{"formula": "Sc2LaF3At6", "sg": "#8", "xc": "r²SCAN+D3(BJ)", "calculated direct gap E_g,dir [eV]": 1.620}
{"formula": "BiBaRb", "sg": "#194", "xc": "optB88-vdW", "remark": "doubtful: the gap is so narrow that the bands may be crossed or inverted", "calculated direct gap E_g,dir [eV]": 0.073}
{"formula": "GaAsO3", "sg": "#160", "xc": "TASK", "calculated direct gap E_g,dir [eV]": 5.058}
{"formula": "stannite ZnCu2SiTe4", "sg": "#121", "case": "-1.5% uniaxial strain along [110]", "xc": "B3LYP", "calculated direct gap E_g,dir [eV]": 1.246, "strain energy [meV atom⁻¹]": 1.392, "σ_uniaxial (tensile > 0) [GPa]": -1.062, "experimental value": "unstrained ZnCu2SiTe4 (stannite, I-42m): band gap 1.47 eV (300 K, direct)"}
{"formula": "SnInF5", "sg": "#71", "case": "-1.5% biaxial strain in the (001) plane", "xc": "DD-RSH-CAM", "calculated direct gap E_g,dir [eV]": 5.701}
{"formula": "ordered CdS0.75Se0.125Te0.125", "sg": "#160", "case": "+2% uniaxial strain along [0001]", "xc": "HSE", "calculated direct gap E_g,dir [eV]": 0.435, "strain energy [meV atom⁻¹]": 2.340, "σ_uniaxial (tensile > 0) [GPa]": 1.415}
{"formula": "ordered Sc0.75Al0.25N", "sg": "#221", "case": "-1.5% uniaxial strain along [001]", "xc": "HSE", "calculated direct gap E_g,dir [eV]": 1.380, "strain energy [meV atom⁻¹]": 2.937, "σ_uniaxial (tensile > 0) [GPa]": -5.867}
{"formula": "ordered ZnGe0.5Si0.5N2", "sg": "#82", "xc": "DD-RSH-CAM", "calculated direct gap E_g,dir [eV]": 4.583}
{"formula": "TiSiC2", "sg": "#31", "xc": "optB86b-vdW", "calculated direct gap E_g,dir [eV]": 1.192}
{"formula": "pyrite-type SiN2", "case": "+1.2% biaxial strain in the (001) plane", "xc": "HSE", "calculated direct gap E_g,dir [eV]": 7.194}
{"formula": "BiLiSr", "sg": "#194", "xc": "LDA", "calculated direct gap E_g,dir [eV]": 0.802}
{"formula": "SnLiRbCl6", "sg": "#149", "case": "+0.8% biaxial strain in the (0001) plane", "xc": "HSE", "calculated direct gap E_g,dir [eV]": 4.505, "strain energy [meV atom⁻¹]": 0.327, "avg. in-plane stress (+ = tension) [GPa]": 0.212}
{"formula": "TeSe2", "sg": "#166", "case": "+1% uniaxial strain along [1-100]", "xc": "r²SCANh", "remark": "doubtful", "calculated direct gap E_g,dir [eV]": 0.509}
{"formula": "Ba3Sc2O6", "sg": "I4/mmm", "xc": "r²SCAN", "calculated direct gap E_g,dir [eV]": 2.410}
{"formula": "AlBNP", "sg": "#26", "case": "+3% biaxial strain in the (100) plane, other dimensions held", "xc": "HSE", "calculated direct gap E_g,dir [eV]": 1.800}
{"formula": "PS2", "sg": "C2", "xc": "HSE06+D3(BJ)", "calculated direct gap E_g,dir [eV]": 3.116}